1. perovskite CaTiO3 containing 1 Ca vacancy and 2 interstitial H per 8 formula units, lowest arrangement found, stress-free, space group P1, pseudocubic axes a ≤ b ≤ c: r²SCAN+rVV10 (remark: not checked against measurements; the perovskite cell's tilts and polarity may come from its cation order) mean bond angle at the anions that join octahedra 152.8 degrees, largest deviation of a cell angle from 90° 0.8 degrees